* LaNiSb (P6_3/mmc, no. 194), Bi-on-Sb substitution, on 1 of 8 sublattice sites: GGA-PBEsol substitution energy E_sub 0.76 eV
* ZrVAg (P4/nmm), Mo substituting for V, 1 in 8: r²SCAN+SOC (remark: doubtful: it includes the strain energy of another functional's geometry) substitution energy E_sub -0.25 eV
* AlSr (Cmcm, no. 63), Cd-on-Al substitution (4-fold site), on 1 of 16 sublattice sites: SCAN+rVV10 (remark: doubtful: it includes the strain energy of another functional's geometry) substitution energy E_sub -0.32 eV
* AlCuPt2 (P4/mmm, no. 123), Li-on-Pt substitution, on 1 of 16 sublattice sites: HSE substitution energy E_sub 0.81 eV
* BiIn3Te4 (Pmmn, no. 59), Zn-on-In substitution (site 2 of 2), on 1 of 12 sublattice sites: DFT-LDA (remark: doubtful: it includes the strain energy of another functional's geometry) substitution energy E_sub 0.43 eV
* In7Mg (Fm-3m, no. 225), Cd-on-Mg substitution, on 1 of 4 sublattice sites: HSE substitution energy E_sub 0.31 eV
* Ga5In3S3Se5 (P3m1, no. 156), As-on-Se substitution (site 5 of 5), on 1 of 15 sublattice sites: PBEsol+D3(BJ) (remark: doubtful: it includes the strain energy of another functional's geometry) substitution energy E_sub 1.80 eV
* Ge5SeSnTe5 (P1, no. 1), Ga-on-Sn substitution, on 1 of 4 sublattice sites: optB88-vdW (remark: doubtful: it includes the strain energy of another functional's geometry) substitution energy E_sub 0.37 eV
* Ag3C6FeN6 (P-31m, no. 162), P-on-C substitution, on 1 of 12 sublattice sites: GGA-PBEsol substitution energy E_sub -0.52 eV
* Ca2Ga4InZn3 (C222, no. 21), Na-on-Ca substitution, on 1 of 6 sublattice sites: HSE (remark: doubtful: it includes the strain energy of another functional's geometry) substitution energy E_sub 1.43 eV
* Au7CuPd2Sn6 (Pm, no. 6), Ag-on-Au substitution (site 6 of 7), on 1 of 14 sublattice sites: optPBE-vdW (remark: doubtful: it includes the strain energy of another functional's geometry) substitution energy E_sub 0.09 eV
* Al2S4Sr (Cccm, no. 66), Zn-on-Al substitution, on 1 of 12 sublattice sites: HSE (remark: doubtful: it includes the strain energy of another functional's geometry) substitution energy E_sub 3.30 eV
* chalcopyrite AgAlTe2, Bi-on-Ag substitution, on 1 of 8 sublattice sites: r²SCAN substitution energy E_sub 1.96 eV
* La2W3O12 (C2/c), Cd substituting for La, 1 in 4: revTPSS (remark: doubtful: it includes the strain energy of another functional's geometry) substitution energy E_sub 9.24 eV
* CsCl-type RuSi, As-on-Ru substitution, on 1 of 16 sublattice sites: MACE-MPA-0 (machine-learned potential) substitution energy E_sub 4.57 eV
* Ta2Pt2Se5Te3 (P3m1), P substituting for Se (site 5 of 5), 1 in 20: r²SCAN+D3(BJ)-ATM substitution energy E_sub 0.53 eV
* Cu2HgSnTe4 (I-42m), Zn substituting for Cu, 1 in 8: r²SCAN substitution energy E_sub -0.24 eV
* O2Pb (Pnma, no. 62), Sn-on-Pb substitution, on 1 of 8 sublattice sites: r²SCAN substitution energy E_sub -2.25 eV
* Ag3Al3Cu (I4mm, no. 107), Li-on-Ag substitution (next to 4 Ag, 5 Al and 4 Cu), on 1 of 15 sublattice sites: MACE-MPA-0 (machine-learned potential) substitution energy E_sub -0.53 eV
* AuLa2 (Pnma, no. 62), Ag-on-Au substitution, on 1 of 8 sublattice sites: GGA-PBEsol substitution energy E_sub 1.20 eV
* CoNbSi (P4/nmm, no. 129), In-on-Si substitution, on 1 of 8 sublattice sites: GGA-PBEsol substitution energy E_sub 3.34 eV
* ordered In0.75Ga0.25Se (R3m, no. 160), Te-on-Se substitution (site 3 of 4), on 1 of 16 sublattice sites: HSE06+D3(BJ) (remark: doubtful: it includes the strain energy of another functional's geometry) substitution energy E_sub 0.42 eV
* ordered ZnCl1.5Br0.5 (Pmm2, no. 25), Al-on-Zn substitution (next to 2 Br and 2 Cl), on 1 of 8 sublattice sites: PET-OMat-S+D3(BJ) (machine-learned potential) substitution energy E_sub 0.58 eV
* InGaS3 (P61), Si substituting for Ga, 1 in 6: r²SCAN+rVV10+SOC substitution energy E_sub 1.35 eV